First-principles data

Compound	Case	Method	Remark	O K-edge absorption intensity at the top of peak 1 of 6 (as a cross section) [Mb]	O K-edge XANES peak height (absolute cross section, 2nd of 6 peaks) [Mb]	O K-edge XANES peak cross-section (peak 3 of 6) [Mb]	Peak absorption cross section σ_peak at the oxygen K edge (4th peak out of 6) [Mb]	Peak absorption cross section σ_peak at the oxygen K edge (5th peak out of 6) [Mb]	Peak absorption cross section σ_peak at the oxygen K edge (6th peak out of 6) [Mb]
melt-quenched amorphous InGaZnO4 (quench rate 3 K/ps)	O atom (neighbours Ga at 1.80 Å (which has 4 O), Zn at 1.96 Å (4 O), In at 2.16 Å (5 O)), defect-free, quenched sample 1, 1 eV broadening, energy scale calibrated to ZnO's measured peak	r2SCAN with half a core hole	not checked against measurements; a learned potential made the glass	0.83	0.96	0.99	0.51	0.52	0.51